Computed values

Crystal; Case; Functional; Remark; ΔBE(Co 2p3/2) vs. the substrate peak [eV]
bare Co(0001); "surface Co atom (bonded to 9 Co, and to O and C of the adsorbate; 0.1 Å above the adsorbate-free surface's top heavy atom; one of 2 alike) beside the adsorbed product of the step Ru(dmbd)(CO)3 → Ru(dmbd)(CO)2* + CO* (dmbd = 2,3-dimethylbutadiene), coverage 1.19 per nm²"; PBEsol ΔSCF on r2SCAN+rVV10 geometries; "its lab check passed, but had no case like this; the product may have lower forms; about the mean of a spin-split line"; -0.10
adsorbate-free CoSi2(111) cut to expose an intact Si-Co-Si sandwich layer; "surface Co atom (bonded to 7 Si, and to Sn of the adsorbate; 0.4 Å below the adsorbate-free surface's top heavy atom) beside reacted Sn(NMe2)4 (split into C6H18N3Sn (on Co and Si) and C2H6N (on Si)), coverage 0.91 per nm²"; PBEsol ΔSCF on r2SCAN+rVV10 geometries; "its lab check passed, but had no case like this; other products may be lower"; -0.20